Calculated properties

Calculations on a rocksalt MgO/CaO (110) superlattice (2/2 cation-layer stacking, stress-free) with LDA (remark: not checked against measurements) yield an energy relative to 0.5 rock-salt MgO + 0.5 rock-salt CaO of 166.7 meV per formula unit.
With PBEsol, we obtain for H on As's site in zinc-blende AlAs (F-43m) (charge +2, H relaxed off the site) an on-site spring constant k_min of hydrogen in the most compliant direction of 1.4 eV/Å², an on-site force constant of H along the intermediate principal axis of 1.8 eV/Å² and a largest eigenvalue of the on-site force-constant matrix of H of 2.8 eV/Å².
Calculations on the aqueous cleavage of the Zr-O bond of Zr(OH)3-OSi(OH)3 (a cluster model of a silicate of Zr) by acid hydrolysis with H3O⁺ (hydrolytic pathway, 1 M etchant, 3 added explicit waters) with ωB97M-V/SMD//B3LYP-D4 (remark: this method missed its lab check; the metal has fewer neighbors than in many solids, so may react far more easily than its film; the metal may hold too few waters; ωB97M-V's barriers on metals are below measured ones; forms with a further bridge, which can be much lower, were left out) yield a ΔG‡ at 25 °C (maximum rise in G from the reactants or any prior minimum) of 63.7 kJ/mol and a log10 of the per-bond transition state theory rate in s⁻¹ at 25 °C in 1 M etchant of 1.6.
Calculations on the gas-phase dissociative ionization e⁻ + AcOEt → OEt⁺ (rearranged) + CH3CO + 2 e⁻ (parent molecule: ethyl acetate) with r2SCAN-D4//ωB97X-D3(BJ) yield a reaction threshold energy from thermochemistry at 0 K of 10.42 eV.
With r2SCAN+rVV10, we obtain for a wurtzite-structured Al₀.₇₅Sc₀.₂₅N(0001) thin film with boron-terminated TiB₂(0001) top and bottom electrodes shorted together (8 cation planes thick, ordered alloy with zigzag chains of the rarer cation, AlB2-type TiB2 strained to fit the film, abrupt single-domain model, at the interface that the polarization points toward) (remark: not checked against measurements; the electrode is strained by up to 6.8%) a height of the first electrode layer above the film's outermost cations of 2.30 Å, an out-of-plane buckling of the electrode's atomic layer adjacent to the film of 0.11 Å, a Q_Bader/A of the electrode's nearer half of -5.44 e/nm², a ⟨q_Bader⟩ of the film's outermost N atoms of -2.25 e and a maximum protrusion of film nitrogen beyond the film's outermost cations of -0.53 Å.
Calculations on gaseous InCpMe2 (name: (cyclopentadienyl)dimethylindium) with r2SCAN-D4//ωB97X-D3(BJ) (remark: not checked against measurements) yield an IE_v of 7.78 eV, an IE_ad of 7.33 eV, an electron affinity (adiabatic, anion rearranged) of 0.65 eV and a vertical detachment energy of the rearranged anion of 1.50 eV.
Calculations on a Ga atom (neighbours O at 1.84, 1.84 and 1.89 Å; H at 1.66 Å; nearest metal Ga at 3.12 Å; 1.66 Å from the defect) at an O vacancy holding one H (charge -1; as H on metal; the missing O was bonded to 1 In and 2 Ga; nearest metals Ga at 1.9 Å, Ga at 2.1 Å, In at 2.2 Å, In at 3.5 Å and Ga at 3.7 Å) in amorphous indium gallium oxide with an atomic In:Ga ratio of 1:1 with HSE06 on r2SCAN geometries (remark: such values missed their lab check; a learned potential made the glass; metals trap two of the electrons, and in HSE06 such forms are almost never as stable as charge +1) yield a NQCC C_Q for Ga-71 of -14.5 MHz and a quadrupolar asymmetry parameter ηQ of 0.49.
With transition-state theory with Eckart tunneling on ωB97M-V//ωB97X-D3(BJ), we obtain for the gas-phase oxidative addition Mo(CH2CHCH2)Cp(CO) + SiH2Cl2 → Mo(CH2CHCH2)(SiH2Cl)CpCl(CO) (remark: this method missed its lab check on rates; part of the path wasn't followed, so the barrier may be higher; overstated, as the saddle lies below the reactants; may be far slower at low pressure) a log10 of the high-pressure-limit rate constant (cm³ molecule⁻¹ s⁻¹) at 100 °C of -13.3, a log10 of the high-pressure-limit rate constant (cm³ molecule⁻¹ s⁻¹) at 200 °C of -13.9, a log10 of the high-pressure-limit rate constant (cm³ molecule⁻¹ s⁻¹) at 300 °C of -14.3 and a log10 of the high-pressure-limit rate constant (cm³ molecule⁻¹ s⁻¹) at 400 °C of -14.5.
Calculations on benzaldehyde adsorbed on amorphous HfO2 with 6.7 OH per nm² (non-dissociative adsorption, θ = 0.84 nm⁻²) with rev-vdW-DF2//r2SCAN+rVV10 (remark: not checked against measurements; one small patch, and a learned potential made the glass) yield an adsorption energy, negative when adsorption is favourable of -1.15 eV.
With r2SCAN+rVV10, we obtain for SiBr4 adsorbed on bare Ru(0001) (coverage 0.99 per nm², intact) (remark: at best metastable, as a reacted form is lower in r2SCAN+rVV10) a substrate deformation energy E_def,sub of 0.10 eV, an adsorbate strain energy (distortion/interaction analysis) of 0.22 eV, an interaction energy of the deformed adsorbate and surface of -1.68 eV, a non-local dispersion part of the adsorption energy of -0.73 eV, a zero-point energy change upon adsorption (ΔZPE) of -0.01 eV and a maximum harmonic frequency of the adsorbate of 454 cm⁻¹.
With r2SCAN, we obtain for interstitial O in non-crystalline In-Zn oxide of metal ratio In:Zn = 5:1 (charge 0, as a peroxide ion, with O bonded to In at 2.11 Å, In at 2.17 Å, and O bonded to In at 2.12 Å, In at 2.16 Å) (remark: a learned potential made the glass) a d(O–O) of 1.454 Å, a harmonic frequency of the defect's highest localized mode with the host clamped of 939 cm⁻¹ and a ⟨q_Bader⟩ of those O atoms of -0.70 e.
Calculations on interstitial Mn in Si2ON2 (Cmc21) with r2SCAN (remark: a lower state may be missing) yield a Mn local moment for q = -1 (PAW sphere) of 3.66 μB and a Mn local moment for q = -2 (PAW sphere) of 1.58 μB.
With r2SCAN+rVV10, we obtain for zinc-blende-type AlN alloyed with Mg and Ti at cation fractions of 4.17% and 4.17%, respectively (σ = 0, single SQS configuration, Al₄₄Mg₂Ti₂N₄₈) a mean Bader net atomic charge on aluminum of 2.49 e, a mean Bader net atomic charge on titanium of 2.03 e, a mean Bader net atomic charge on magnesium of 1.69 e and a mean Bader net atomic charge on nitrogen of -2.44 e.
With r2SCAN+rVV10, we obtain for a freestanding (101)-oriented tetragonal Hf₀.₅Zr₀.₅O₂ (P42/nmc) thin film with a thickness of 5 cation layers (top and bottom each with 2 replacement(s) of one O by 2 F per 45 Å² cell, alternating atomic layers of Hf and Zr, (hkl) in the 3.6 × 3.6 × 5.2 Å setting) (remark: not checked against measurements) a surface energy σ (mean of both faces, relative to the crystal and free HF and H2O at 0 K) of -0.11 J/m^2, an excess energy over the bulk monoclinic (P21/c) polymorph and free HF and H₂O molecules at 0 K of 62.9 meV per cation, an E_rel of the parent crystal (reference: bulk monoclinic P21/c) of 94.9 meV per cation, a ΔE per O → 2 F exchange vs. the bare slab (HF in, H₂O out, negative if favorable) of -2.281 eV, an absolute difference in E_vac between the top and bottom surfaces of 0.04 eV and a change in ionization potential relative to the bare film (from the bulk VBM, averaged over both surfaces) of 1.53 eV.
Calculations on the reaction [C2H6N]* + HfCpCl3 → Cl* + [C2H6N]Hf(C5H5)Cl2 (HfCpCl3 = trichloro(cyclopentadienyl)hafnium) at a full inhibitor layer of bis(dimethylamino)dimethylsilane (bound by SiMe2(NMe2)2 → SiC4H12N* + C2H6N*; 1.3 per nm²) on W(110) (clean surface) (1.48 nm² surface unit cell) with optB88-vdW//r2SCAN+rVV10 (remark: not checked against measurements; the separated products may be too high) yield a reaction energy from the separated reactants to the separated products of -0.03 eV.
With scalar-relativistic Hartree-Fock, we obtain for an isolated pair of neutral B and In atoms (lowest electronic state found, head-on collision, by centre-of-mass energy) (remark: not checked against measurements) an internuclear separation at closest approach for E = 1 eV of 1.773 Å, an internuclear separation at closest approach for E = 3 eV of 1.631 Å, an internuclear separation at closest approach for E = 10 eV of 1.393 Å, an internuclear separation at closest approach for E = 30 eV of 1.111 Å, an internuclear separation at closest approach for E = 100 eV of 0.824 Å and an internuclear separation at closest approach for E = 300 eV of 0.610 Å.
With harmonic transition-state theory on rev-vdW-DF2, we obtain for CH₃NCH₂_ads → CH₃NCH_ads + H_ads on silicon-terminated NiSi₂(111) (remark: this method missed its lab check on barriers) a log10(k1/s⁻¹), forward step, T = 200 °C of 5.3, a log10(k1/s⁻¹), forward step, T = 300 °C of 6.7, a log10(k1/s⁻¹), forward step, T = 400 °C of 7.6, a log10(k_rev/s⁻¹) at 300 °C, per site at unit coverages of 8.5 and a log10 of the reactive sticking coefficient at 300 °C of -0.1.
Calculations on the reaction BH₃* + F* → BH₂* + HF* on the Mo(111) surface with rev-vdW-DF2 (remark: not checked against measurements) yield a reaction energy E_rxn, non-interacting separate adsorbates of 1.27 eV.
With transition-state theory on RPBE with r2SCAN+rVV10's prefactor, we obtain for a single Mo adatom on the Cu(111) surface whose outermost layer is one-quarter Sb (remark: not checked against measurements; functionals disagree on its spin; the added element's arrangement is assumed) a hopping rate per path in the easiest direction at 25 °C of 2.1e+08 s⁻¹, a hopping rate per path in the easiest direction at 100 °C of 1.3e+09 s⁻¹, a hopping rate per path in the easiest direction at 250 °C of 9.8e+09 s⁻¹ and a hopping rate per path in the easiest direction at 400 °C of 3e+10 s⁻¹.
With BEEF-vdW on rev-vdW-DF2 geometries, we obtain for an ordered monolayer of the phosphonic acid C6H7O3P (R-PO(OH)2 → RPO3H* + ½ H2, R = phenyl) on adsorbate-free Ta(110) surface (remark: this kind of calculation missed its lab check; at one density or more, a proton has passed between the heads, so the equation gives their average form) a surface density that minimises the energy per adsorbed molecule (3.72, 4.35 and 5.21 compared) of 4.35 molecules/nm².
Calculations on a single Pt adatom on the Rh(100) surface with transition-state theory on r2SCAN+rVV10 (remark: this method missed its lab check on barriers; the program warned about an electronic state; the prefactor is assumed, and may be tenfold off) yield a Γex per path for adatom exchange with a surface atom at 25 °C of 3.3e-07 s⁻¹, a Γex per path for adatom exchange with a surface atom at 100 °C of 0.0020 s⁻¹, a Γex per path for adatom exchange with a surface atom at 250 °C of 40 s⁻¹ and a Γex per path for adatom exchange with a surface atom at 400 °C of 9800 s⁻¹.
With LDA, we obtain for titanium-doped ZrO₂ in the polar Pca2_1 phase, Ti on 25% of cation sites (stress-free, one Zr₂₄Ti₈O₆₄ SQS, monodomain, 1 = long axis, 3 = polarization direction with fluorite as the nonpolar reference) (remark: not checked against measurements; uncertain, as one strain is very soft) a piezoelectric charge coefficient (d31) of -6.2 pm/V, a piezoelectric charge coefficient (d32) of -3.6 pm/V, a piezoelectric charge coefficient (d15) of -7.5 pm/V and a piezoelectric charge coefficient (d24) of 13.3 pm/V.
With HSE06-D3(BJ)//r2SCAN+rVV10, we obtain for the reaction Ru(tmm)(CO)3 → Ru(tmm)(CO)2* + CO (Ru(tmm)(CO)3 = tricarbonyl(trimethylenemethane)ruthenium) at a full inhibitor layer of butyltrihydroxysilane (bound by Si(nBu)(OH)3 + NH2* → SiC4H11O3* + NH3; 3.4 per nm²) on amorphous Si3N4 with 4.3 NH2 and 4.3 NH per nm² (1.16 nm² cell) (remark: not checked against measurements; from a constrained structure, not a true saddle; its edge-sharing tetrahedra may be unusually reactive; one patch of a glass that a learned potential made; the slab has a lower form) an ETS − E(separated reactants) of 3.99 eV, a transition-state energy relative to the adsorbed state of 4.52 eV and a TS energy on the inhibited surface relative to that on the uninhibited surface, each at its best site of 3.14 eV.
With transition-state theory on r2SCAN+rVV10 (no better than guessing on published processes), we obtain for the initial uptake of RuO4 after the inhibitor acetylacetone (enol) (100 Pa; a layer with a one-molecule gap in each cell wherever it stays) on adsorbate-free Ru(0001) against model SiOCH (methylated a-SiO₂, 2.8 Si-bound CH₃ and 1.4 OH per square nanometre) (precursor gas at 10 Pa) (remark: this method missed its lab check on sticking probabilities; first steps on ideal surfaces, not a film's selectivity; one patch of a glass that a learned potential made; the slab may have a lower form; this approach missed its lab check on selectivity; uptake on Ru(0001) may be too high; uptake on SiOCH may be too low) a log10[uptake rate on Ru(0001) / uptake rate on SiOCH] at 150 °C of 13.2, a log10[uptake rate on Ru(0001) / uptake rate on SiOCH] at 250 °C of 11.5 and a log10[uptake rate on Ru(0001) / uptake rate on SiOCH] at 350 °C of 10.2.
Calculations on SiCl₃* on ScSi(010) (Sc/Si termination, cell with c < a < b) with rev-vdW-DF2 (remark: this method missed its lab check; the program warned about an electronic state; some starts fell apart, so it may be short-lived) yield a ΔEf (vs. HCl(g), SiH₄(g), H₂(g)) of -4.71 eV.
Calculations on the Σ41 (540)[001] symmetric tilt grain boundary in rock-salt TiN with r2SCAN (remark: not checked against measurements; a lower structure may exist) yield a GB energy of 1.792 J/m^2 and an excess volume per area, ΔV/A of 0.28 Å.
Calculations on InAs:S (F-43m, N_S = 2.8×10²⁰ cm⁻³, 1.56% of As sites) (neutral dopant repeated periodically, cell clamped at the dopant-free r2SCAN+rVV10 lattice, SO coupling ignored) with TASK on r2SCAN geometries (remark: the same calculation in HSE06 missed its lab check) yield a calculated shift in band-gap energy when the undoped host is given as many electrons, balanced by a uniform positive background charge of -0.011 eV.
With rev-vdW-DF2, we obtain for an ordered monolayer of the thiol C6H5F9S (R-SH → RS* + H*, R = 1H,1H,2H,2H-perfluorohexyl, H* on a surface anion) on bare m-WO₃(001) surface (remark: not checked against measurements; a small difference, which magnifies errors; at one density or more, protons moved, so the layer isn't quite the equation's product) a differential reaction energy per molecule from 1.84 to 3.69 molecules/nm² (negative = favorable) of -1.4 eV.
Calculations on a Ga atom (bonded to 4 O; 3.39 Å from the defect) at an O vacancy (charge +2; the missing O was bonded to 2 In, 1 Ga and 1 Zn; nearest metals In at 2.4 Å, In at 2.5 Å, Zn at 2.5 Å, Ga at 2.9 Å and Ga at 3.4 Å) in amorphous phase of InGaZnO₄ (3 K/ps quench) with r2SCAN (remark: not checked against measurements; a learned potential made the glass; without the cell's charged background, about 0.2 eV higher per unit of positive charge; with the core hole its sign may differ) yield an initial-state contribution to the Ga 1s binding energy shift from the average over Ga atoms in the defect-free film of 0.03 eV and an initial-state contribution to the Ga 1s binding energy shift, referenced to the same atom with no defect present of 0.03 eV.
Calculations on gaseous CFI (name: fluoroiodomethylene) with ωB97M-V//ωB97X-D3(BJ) yield a multiplicity of the electronic ground state of 1.
With r2SCAN + a Boltzmann size-effect model, we obtain for Hf2Si (I4/mcm) (averaged over orientations, single crystal with fully diffuse surfaces) (remark: not checked against measurements; its bulk resistivity comes from a calculation that missed its lab check) a square-wire resistivity at 295 K and 5 nm linewidth of 81.1 μΩ cm, a square-wire resistivity at 295 K and 10 nm linewidth of 54.1 μΩ cm, a square-wire resistivity at 295 K and 20 nm linewidth of 40.2 μΩ cm and a square-wire resistivity at 295 K and 50 nm linewidth of 32.0 μΩ cm.
With RPBE//rev-vdW-DF2, we obtain for the H-transfer step from adsorbed CH₃CH(CH)NC(CH₃)NCH(CH₂)CH₃ to the Co(0001) surface, CH₃CH(CH)NC(CH₃)NCH(CH₂)CH₃* → CH₃CH(CH)NC(CH₃)NCH(CH)CH₃* + H* (remark: not checked against measurements) a reaction energy E_rxn, non-interacting separate adsorbates of -0.14 eV.